DFT results

bcc Fe (space group Im-3m), (001)-plane biaxial strain: +3%, cell clamped out of plane
functional: PBE
remark: doubtful
magnetic moment per atom: 2.40 μB/atom
measured: unstrained Fe (bcc, Im-3m): saturation moment per atom = 2.2 μB (0 K)

CoAg (space group P-6m2)
functional: revTPSS
magnetic moment per atom: 0.89 μB/atom

cubic Mn (space group Im-3m)
functional: r2SCAN
remark: not the ground state
magnetic moment per atom: 1.08 μB/atom

L11 CuNi (space group R-3m), (0001) biaxial strain, ε = +2%
functional: PBE
remark: doubtful
magnetic moment per atom: 0.08 μB/atom

trigonal VW3S4Te4 (space group P3m1)
functional: PBE
magnetic moment per atom: 0.06 μB/atom

rhombohedral Ni2CoSc (space group R-3m)
functional: PBE
magnetic moment per atom: 0.40 μB/atom

ThFe2 (space group Fd-3m), at 3 GPa
functional: LDA
magnetic moment per atom: 0.98 μB/atom

Lu2Ni12AsP6 (space group Pm)
functional: PBE
magnetic moment per atom: 0.00 μB/atom